{"compound": "AcCuO₃", "space_group": "Pm-3m, no. 221", "method": "DFT (r2SCAN)", "luminous transmittance T_lum at a film thickness of 20 nm [%]": 34}